DFT results

* Sc5NiZn4 (space group P4/mmm): r²SCAN permittivity at 633 nm (ε1) 1.3, permittivity at 633 nm (ε2) 13
* tetragonal Mo-Ni-Pt compound MoNiPt14 (space group No. 123): r²SCAN mean Bader basin volume (Mo) 11.8 Å³, mean Bader basin volume (Ni) 9.9 Å³, mean Bader basin volume (Pt) 15.6 Å³
* hexagonal copper vanadium sulfide CuVS2 (space group No. 194): r2SCAN shifted to the HSE06 gap refractive index at 589 nm (across c) 3.05, refractive index at 589 nm (along c) 3.65
* Ba2Ag3Zn4Al (space group P-4m2): r²SCAN quadrupole coupling size (Al) 3.86 MHz, highest NQR line (Al) 1.16 MHz
* cubic RbAt (space group No. 225): r2SCAN+rVV10 shifted to the HSE06 gap onset of direct absorption at 10 per μm 4.81 eV, direct absorption at 589 nm 0.00 per μm, efficiency of an ideal solar cell 0.5 μm thick by direct absorption 0.0 %
* trigonal potassium chromium tungsten oxide KCrW2O8 (space group No. 164): r2SCAN+U shifted to the HSE06 gap refractive index at 589 nm (across c) 1.87, refractive index at 589 nm (along c) 1.88
* monoclinic rubidium thallium indium chloride RbTl2InCl4 (space group No. 10): r2SCAN+rVV10 shifted to the HSE06 gap refractive index at long wavelengths 2.00, electronic permittivity 4.00, refractive index at 589 nm 2.10, birefringence at long wavelengths 0.003, birefringence at 589 nm 0.004, Abbe number 11
* tetragonal Hf-Rh-Pd compound Hf8RhPd3 (space group No. 123): r²SCAN unscreened plasma energy of free electrons 4.17 eV, least unscreened plasma energy over polarisations 3.17 eV, lowest plasmon 13.12 eV, plasmonic quality −ε1/ε2 at 633 nm 0.04, sunlight absorbed by an opaque piece 42 %, daylight through a 10 nm film 20 %
* tetragonal rubidium lanthanum cobalt oxide RbLa2CoO5 (space group No. 127): r2SCAN+U magnetic moment 0.22 μB/atom
* monoclinic Lu2GeO5 (space group No. 14): r²SCAN hole mass (at 7° from the normal to the ab plane) 1.7 m_e, hole mass (along b) 8.9 m_e, hole mass (at 7° from a) 13 m_e
* tetragonal Ag-In compound Ag8In (space group No. 139): r²SCAN shear modulus 27.6 GPa, Young's modulus 75.8 GPa, Poisson ratio 0.37, density 10.2 g/cm³, hydrostatic bulk modulus 98.9 GPa, universal anisotropy index 1.6
* triclinic GaIBr (space group No. 1): r2SCAN+rVV10 volume 36.6 Å³/atom